DFT results

Crystal, Symmetry, Case, Theory, Remark, Result
tetragonal CrPt12Zn3, "P4/mmm, #123", biaxially strained by -1% in the (001) plane, GGA-PBEsol, -, electronic DOS in a window of about ±0.4 eV centered on the Fermi energy 0.802 states/eV per atom; spin polarization near the Fermi level 16.52 %; largest on-site spin moment 2.146 μB; strain energy per atom 2.809 meV atom⁻¹; average in-plane stress (tensile positive) -3.221 GPa
GaTeS, P21/c, -, revTPSS, doubtful, electronic DOS in a window of about ±0.4 eV centered on the Fermi energy 0.147 states/eV per atom
cubic HfRuRhIn, "F-43m, #216", -, r²SCAN, doubtful, electronic DOS in a window of about ±0.4 eV centered on the Fermi energy 0.177 states/eV per atom
orthorhombic Pt6Ni5Si, "Cmmm, #65", -, EV93, -, electronic DOS in a window of about ±0.4 eV centered on the Fermi energy 1.191 states/eV per atom; spin polarization near the Fermi level -46.76 %; largest on-site spin moment 0.789 μB
monoclinic VMo3B4, "Pm, #6", -, r2SCAN-L, -, electronic DOS in a window of about ±0.4 eV centered on the Fermi energy 0.512 states/eV per atom
monoclinic Ti3PtS4Te4, "P2/m, #10", -, vdW-DF-cx, -, electronic DOS in a window of about ±0.4 eV centered on the Fermi energy 0.489 states/eV per atom
rhombohedral FeCu2Al4, "R3m, #160", ordered R3m structure with 50% unlike-atom pairs, r²SCAN, "doubtful: the average over energy may be far from the value at the Fermi level itself, and can even change the other way", electronic DOS in a window of about ±0.4 eV centered on the Fermi energy 0.382 states/eV per atom
tetragonal Fe2TeS6, "P42/mnm, #136", pressurized to 15 GPa, r²SCAN, -, electronic DOS in a window of about ±0.4 eV centered on the Fermi energy 0.423 states/eV per atom; spin polarization near the Fermi level -28.40 %; largest on-site spin moment 1.376 μB